Computed values

| compound | space group | case | functional | density of states within about 0.4 eV of the Fermi level [states/eV per atom] |
|---|---|---|---|---|
| MgYAg6 | C2/m | Pb substituting for Ag (next to 8 Ag, 3 Mg and 1 Y), 16.7% Pb | r2SCAN-L | 0.358 |